According to ωB97M-V//ωB97X-D3(BJ), gaseous WOCl4 (name: tetrachlorooxotungsten) has a contribution of tungsten 5d atomic orbitals to the molecular orbital holding the excess electron in the relaxed anion of 68 %, a contribution of chlorine 3p atomic orbitals to the molecular orbital holding the excess electron in the relaxed anion of 29 % and a r$_{rms}$ of the extra electron's orbital in the relaxed anion of 1.7 Å.

According to rev-vdW-DF2, AlClI(ads) → AlI(ads) + Cl(ads) on IrAl(110) with mixed Al/Ir termination (remark: this method puts whole depositions too far uphill) has a reaction energy E$_{rxn}$, non-interacting separate adsorbates of 0.31 eV.

At the transition-state theory on r2SCAN+rVV10 level, the reaction HfCp(NMe2)3 → C11H22HfN3* + H* (by C-H scission; HfCp(NMe2)3 = (cyclopentadienyl)tris(dimethylamido)hafnium) at a full inhibitor layer of methanethiol (bound by MeSH → CH3S* + ½ H2; 8.1 per nm²) on clean W(110) (1.48 nm² periodic slab, gas held at 10 Pa) (remark: not checked against measurements; with estimated vibrations) shows an activation energy for reaction out of the adsorbed state from the Arrhenius equation at 250 °C of 3.22 eV, a log10(A / s⁻¹) for the reaction from the adsorbed state at 250 °C of 8.2, a decadic logarithm of the rate coefficient in s⁻¹ for reaction out of the adsorbed state at 250 °C of -22.8 and a log10 of the reaction probability per surface collision at 250 °C of -35.8.

According to RPBE//rev-vdW-DF2, BN(CH$_3$)$_2$* dissociation to N(CH$_3$)$_2$* + B* at the (110) surface of molybdenum (remark: not checked against measurements) has a reaction energy E$_{rxn}$, non-interacting separate adsorbates of 0.63 eV.